Computed values

crystal & symmetry & method & formation energy [eV per atom] \\
\hline
SmOsSi3 & I4mm & r²SCAN & -0.65 \\